First-principles data

* Hf0.5Zr0.5O2:Gd (Pca2₁, 6.25% cation-site substitution, 1.56% of O sites vacant for charge balance), (001) film at 0% biaxial strain, one quasi-random Hf15Zr15Gd2O63 cell, uniform polarization reversal through the tetragonal structure: GGA-PBEsol (remark: not checked against measurements) switching barrier 47.1 meV per formula unit, energy of the reversed state relative to the start, with the dopants left in place 19.4 meV per formula unit, spontaneous polarization (half the charge switched along c) 49.0 μC/cm²